Simulation summary

Formula, Symmetry, Case, Theory, Remark, Result
the aqueous cleavage of the Ta-O bond of TaO(OH)2-OTaO(OH)2 (a cluster model of Ta2O5) by HF2⁻, -, "4 further explicit waters, etchant at 1 mol/L, an alternative to the lowest path found, a path on which the metal first binds the new group", LC-ωPBE-D3(BJ)/SMD//B3LYP-D4, "this method missed its lab check; rough, as a constrained structure stands in for a saddle; the metal has fewer neighbors than in many solids, so may react far more easily than its film; the metal may hold too few waters; ωB97M-V's barriers on metals are below measured ones; forms with a further bridge, which can be much lower, were left out", Gibbs energy barrier at 25 °C (largest rise from the reactants or any minimum reached first) 70.0 kJ/mol
diamond cubic Si, Fd-3m, "Au on Si's site next to In on Si's site, charge -1, spin 1/2, about Cs symmetry, nucleus: Si with 3 Si at 2.32 to 2.36 Å and 1 Au at 2.38 Å, with the most spin, mean of 2 alike", r²SCAN on HSE06 geometries, -, net spin on the atom (in its Voronoi cell) 0.176 electrons
the reaction NbI5* → NbI4* + I* on Si-terminated NbSi2(10-12) precovered with 5.2 I per nm², -, 1.53 nm² cell, rev-vdW-DF2, "this method missed its lab check on clean surfaces' barriers; only an estimate, as no saddle converged; it binds differently on the clean surface", "energy of the transition state less that on the clean surface, both relative to the gas 2.48 eV"
single lead atom on the (110) face of tungsten, -, -, PBEsol, the same calculation in r2SCAN+rVV10 missed its lab check on metal adatoms, adsorption energy from the free atom (negative if bound) -4.403 eV
"initially bare Al(111), then modified (added F: 10.9 per nm²)", -, "recoil ejection of AlF from the surface, kick along the outward normal to the group AlF as a whole, which has 4 Al-F bonds to the surface and whose Al lies 1.55 Å below the highest atom, 0.83 nm² cell at 0 K, one trajectory after a recoil of 8.323 eV, the departing fragment being the kicked atoms with any ligands that hung on them, less any that have broken away", r²SCAN molecular dynamics, -, rise of the departing fragment (at 9.01 fs) 0.51 Å; rise of the departing fragment (at 21.26 fs) 1.06 Å; rise of the departing fragment (at 36.84 fs) 1.53 Å; rise of the departing fragment (at 59.1 fs) 2.02 Å; rise of the departing fragment (at 86.66 fs) 2.52 Å; rise of the departing fragment (at 119.35 fs) 3.04 Å
rutile stannic oxide, P42/mnm, "tantalum at the tin position neighboring gallium at the tin position (Ta_Sn–Ga_Sn), charge +1, spin 1/2, about Cs symmetry, nucleus: Sn with 6 O at 2.00 to 2.19 Å, 2.19 Å from the atom with the most spin", r²SCAN on HSE06 geometries, the isotropic part lacks core polarization, isotropic ¹¹⁹Sn hyperfine coupling a 120 MHz; axial ¹¹⁹Sn hyperfine coupling b (A∥ = a + 2b) 4.62 MHz
"amorphous Si28B6P4O75 (BPSG, 3 B : 2 P : 14 Si)", -, "reaction P-O + HCl → P-Cl + H-O of one molecule with one P-O bond, at one P–O–Si linkage of 122° chosen for a low-energy product, scissile bond 1.58 Å, 4 O around the attacked P, 1 P and 1 Si around the leaving O", PBE0-D3(BJ) on r²SCAN+rVV10 geometries, the glass is a bond-switching model; the molecule splits at another bond first, theoretical gap of the cell at Γ (in the product) 7.64 eV
CH3OH adsorbed on (CH3)3CN-precovered Mo(110) with 2.9 (CH3)3CN per nm², -, slab cell with a surface area of 1.75 nm², rev-vdW-DF2, this method missed its lab check on clean surfaces, adsorption energy (negative if bound) -0.48 eV
"bare NiSi(010), in the setting Pnma, whose b is the shortest axis", -, "F atom (in F2S; bonded to S; F-S 1.62 Å) of reacted SF4 (split into F2S (on Ni) and 2 × F (on Si)), coverage 0.89 per nm²", RPBE ΔSCF on r²SCAN+rVV10 geometries, "its lab check passed, but had no case like this; the thin slab distorts; the surface is metastable, as it has a lower form; other products may be lower", "core-level F 1s binding energy (from the Fermi level, calibrated to one measured line) 685.17 eV"
theta-aluminium oxide, C2/m, "Zn_i migration, path: the lowest for long-range travel along one line, charge +2", r2SCAN, a rival form or path lies close; it may have changed its form; not checked against measurements, migration barrier at -2% biaxial strain in the (001) plane 1.501 eV
Ir (iridium), Fm-3m, "Mn_Ir-H_i pair, 108-site supercell, pair separation 1.98 Å, 4 common host neighbors, H coordinated by 5 Ir", r2SCAN, -, magnetic moment of Mn 3.55 μB; magnetic moment of H 0.00 μB
C (carbon), Fd-3m, "substitutional calcium (Ca_C), neutral charge state", PBEsol (partly with r²SCAN force constants) + T-matrix and Boltzmann transport, "the same calculation in r2SCAN missed its lab check; rough, as it's largely extrapolated to long waves; rough, as its electronic state depends on the k-points; the force constants are rough; sensitive to a small gap between the defect's levels", lattice thermal conductivity at 300 K (1e21 defects/cm³) 147 W/(m K)